Calculated properties

1. Cr₂In₃ScO₁₂ (Amm2): HSE (remark: doubtful: it includes the strain energy of another functional's geometry) E_mix (ref. In₂CrO₆ and Sc₂CrO₆, both I4̄2m) 6.937 meV atom⁻¹
2. ScInCrO6 (Fmm2): PET-MAD-S 1.6 (machine-learned potential) E_mix (ref. In₂CrO₆ and Sc₂CrO₆, both I4̄2m) 13.50 meV atom⁻¹